First-principles data

Q: What does PBEsol on HSE06 geometries give for a Ta-on-Zr substitution neighboring a Ga-on-Zr substitution (Ta_Zr–Ga_Zr) in monoclinic zirconium(IV) oxide [P2_1/c, No. 14] (charge +1, spin 1/2, about C1 symmetry, nucleus: Zr with 7 O at 2.04 to 2.27 Å, 2.27 Å from the atom with the most spin) (remark: a lower, rearranged state exists; the isotropic part is numerically unsure by about 3 MHz; the isotropic part lacks core polarization)?
A: The isotropic hyperfine parameter a for zirconium-91 is 8.25 MHz.